Formula, Case, Method, Remark, Result
amorphous phase of In-Ga-Zn-O with 2:1:3 cation stoichiometry, "In atom (bonded to 6 O; 3.38 Å from the defect) at an O vacancy holding two H (charge +2; as one H on metal and a hydroxyl; the missing O was bonded to 3 In and 1 Zn; nearest metals In at 2.0 Å, Zn at 2.3 Å, In at 2.4 Å, In at 2.8 Å and Zn at 2.8 Å)", HSE06 on r2SCAN geometries, "such values missed their lab check, which had only other elements; a learned potential made the glass", quadrupole coupling C_Q of ¹¹⁵In -244 MHz
amorphous phase of In-Ga-Zn-O with 4:1:1 cation stoichiometry, "In atom (with a share of the trapped electrons; neighbours O at 2.06, 2.15 and 2.15 Å; nearest metal In at 2.74 Å; 4.9 Å from the defect) at interstitial H (charge -1; as a hydroxyl; nearest metals Zn at 2.5 Å, In at 2.5 Å, In at 2.7 Å, In at 2.8 Å and In at 3.0 Å)", HSE06 on r2SCAN geometries, "such values missed their lab check, which had only other elements; a learned potential made the glass; metals trap two of the electrons, and in HSE06 such forms are almost never as stable as charge +1; includes a lasting rearrangement of the glass", quadrupole coupling C_Q of ¹¹⁵In -363 MHz; field-gradient asymmetry η 0.65
a-InGaO (In:Ga = 1:2), "In atom (bonded to 6 O at 2.09 to 2.36 Å), quenched sample no. 8, free of defects", DFT-r2SCAN, "such values missed their lab check, which had only other elements; a learned potential made the glass", quadrupole coupling C_Q of ¹¹⁵In -180 MHz; field-gradient asymmetry η 0.54
amorphous phase of In-Ga-Zn-O with 10:1:1 cation stoichiometry, "In atom (bonded to 5 O at 2.10 to 2.21 Å) (the lower in coupling of 2 such), quenched sample no. 7, free of defects", DFT-r2SCAN, "such values missed their lab check, which had only other elements; a learned potential made the glass; the sign means little, as η is near 1", quadrupole coupling C_Q of ¹¹⁵In -151 MHz; field-gradient asymmetry η 0.94
amorphous phase of In-Ga-Zn-O with 3:2:1 cation stoichiometry, "In atom (bonded to 6 O at 2.14 to 2.28 Å), quenched sample no. 7, free of defects", HSE06 on r2SCAN geometries, "such values missed their lab check, which had only other elements; a learned potential made the glass", quadrupole coupling C_Q of ¹¹⁵In -140 MHz
amorphous phase of In-Ga-Zn-O with 3:1:1 cation stoichiometry, "In atom (bonded to 5 O at 2.01 to 2.20 Å), quenched sample no. 5, free of defects", DFT-r2SCAN, "such values missed their lab check, which had only other elements; a learned potential made the glass", quadrupole coupling C_Q of ¹¹⁵In -201 MHz; field-gradient asymmetry η 0.86